DFT results

Au1 Co1 Cu1 Ni2 in P4mm, biaxially strained by +1.6% in the (001) plane, cell otherwise fixed by DFT-LDA -> net magnetization 0.50 μB per atom
Mn3Fe2Co2 in R3m by SevenNet-0 (machine-learned potential) -> mean atomic volume 10.7 Å3/atom